Calculations on SrYTiB2O7 (R3) with DFT-PBEsol yield a heat of formation of -2.85 eV atom⁻¹.
Calculations on W2S3Se (Pmc2_1) with SevenNet-0+D3(BJ) (machine-learned potential) yield a heat of formation of -0.92 eV atom⁻¹.
With DFT-PBE, we obtain for Zn2SnGeS6 (R3) a heat of formation of -0.33 eV atom⁻¹.
Calculations on TiWAlC (P-3m1) with MS2 (remark: doubtful: it includes the strain energy of another functional's geometry) yield a heat of formation of -0.36 eV atom⁻¹.
With MACE-MPA-0 (machine-learned potential), we obtain for rock-salt ZnO (Fm-3m) a heat of formation of -1.43 eV atom⁻¹. Measurements on ZnO (zincite, P63mc) find a formation enthalpy of -1.8048 eV/atom (298 K).
Calculations on SnGe2STe2 (Cm) with DFT-PBE yield a heat of formation of -0.19 eV atom⁻¹.
Calculations on a two-dimensional crystal of In2Te3 (R-3m) (1 ML) with PBE+D3(BJ) yield a heat of formation of -0.15 eV atom⁻¹.
Calculations on Pb2HfTiO6 (P4/mmm) with WC (remark: doubtful: it includes the strain energy of another functional's geometry) yield a heat of formation of -2.55 eV atom⁻¹.
Calculations on MgAl2S4 (Pnma) with DFT-r2SCAN (remark: doubtful: it includes the strain energy of another functional's geometry) yield a heat of formation of -1.41 eV atom⁻¹.
Calculations on TaW (Cmmm) with AM05 (remark: doubtful: it includes the strain energy of another functional's geometry) yield a heat of formation of -0.05 eV atom⁻¹.
Calculations on a sheet of WMoO6 (Amm2) (1 layer) with DFT-PBE (remark: doubtful: it includes the strain energy of another functional's geometry) yield a heat of formation of -1.99 eV atom⁻¹.
With DFT-PBE, we obtain for antifluorite K2O (remark: doubtful: it includes the strain energy of another functional's geometry) a heat of formation of -1.02 eV atom⁻¹. Experimentally, K2O (Fm-3m) has a formation enthalpy of -361.5 kJ/mol (298 K).
With MACE-MPA-0 (machine-learned potential), we obtain for TaNbN (P31m) a heat of formation of -0.89 eV atom⁻¹.
Calculations on WMoB4 (P-6m2) with DFT-PBE yield a heat of formation of -0.39 eV atom⁻¹.
With DFT-PBEsol, we obtain for YScSi3N4O3 (Cmm2) a heat of formation of -2.14 eV atom⁻¹.
With PET-OMat-S (machine-learned potential), we obtain for YNiSi3 (Cmmm) a heat of formation of -0.69 eV atom⁻¹.